First-principles data

| crystal | case | method | remark | result |
|---|---|---|---|---|
| cubic BN (F-43m) doped with Cd on 3.12% of the B sites (2.7×10²¹ cm⁻³) | periodic dopants in the neutral charge state, lattice vectors of the r2SCAN-relaxed undoped host, spin-orbit effects omitted | LAK on r2SCAN geometries | not checked against measurements; the valence band edge is ill-defined | calculated mean in-gap impurity-band position ⟨E_IB⟩ − E_VBM (majority spin) 0.47 eV; calculated in-gap impurity band minimum above the VBM (majority spin) 0.37 eV; calculated in-gap impurity band (IB) upper edge for majority spin (VBM = 0) 0.63 eV; filling fraction of the dopant-induced majority-spin band in the gap 100 %; in-gap IB weight on Cd (majority spin, ↑) 19 %; combined contribution of the sites adjacent to the Cd dopant to the spin-majority defect band in the gap 41 % |
| 2H-MoSe2 (P63/mmc) with Cl on 2.08% of the Se sites (6.7×10²⁰ cm⁻³) | bulk layered crystal, periodic array of neutral dopants, at the undoped r2SCAN+rVV10 lattice, site symmetry 3m, no spin-orbit coupling | TASK on r2SCAN+rVV10 geometries | not checked against measurements; another form is close in energy, and other methods may prefer it; its carriers are neither clearly free nor bound | calculated mean in-gap impurity-band position ⟨E_IB⟩ − E_VBM (majority spin) 1.17 eV; calculated in-gap impurity band minimum above the VBM (majority spin) 0.98 eV; calculated in-gap impurity band (IB) upper edge for majority spin (VBM = 0) 1.26 eV; filling fraction of the dopant-induced majority-spin band in the gap 48 %; in-gap IB weight on Cl (majority spin, ↑) 6 %; combined contribution of the sites adjacent to the Cl dopant to the spin-majority defect band in the gap 59 % |
| InGaZnO4 (R3m) containing 1.4×10²¹ cm⁻³ of Re_In defects (11.1% of In sites) | ordered uncharged dopants in a crystal with separate gallium and zinc layers, r2SCAN-optimized lattice of the undoped material, spin-orbit effects ignored | LAK on r2SCAN geometries | not checked against measurements | calculated mean in-gap impurity-band position ⟨E_IB⟩ − E_VBM (majority spin) 0.72 eV; calculated in-gap impurity band minimum above the VBM (majority spin) 0.57 eV; calculated in-gap impurity band (IB) upper edge for majority spin (VBM = 0) 0.81 eV; filling fraction of the dopant-induced majority-spin band in the gap 100 %; in-gap IB weight on Re (majority spin, ↑) 64 %; combined contribution of the sites adjacent to the Re dopant to the spin-majority defect band in the gap 19 % |
| F-doped 2H-MoTe2 (P63/mmc) with 1% of Te sites substituted (2.6×10²⁰ cm⁻³) | bulk, supercell with neutral dopants, fixed undoped r2SCAN+rVV10 lattice, Wyckoff site symmetry m, spin-orbit coupling omitted | TASK on r2SCAN+rVV10 geometries | not checked against measurements; another form is close in energy, and other methods may prefer it | calculated mean in-gap impurity-band position ⟨E_IB⟩ − E_VBM (majority spin) 0.29 eV; calculated in-gap impurity band minimum above the VBM (majority spin) 0.28 eV; calculated in-gap impurity band (IB) upper edge for majority spin (VBM = 0) 0.29 eV; filling fraction of the dopant-induced majority-spin band in the gap 100 %; in-gap IB weight on F (majority spin, ↑) 4 %; combined contribution of the sites adjacent to the F dopant to the spin-majority defect band in the gap 53 % |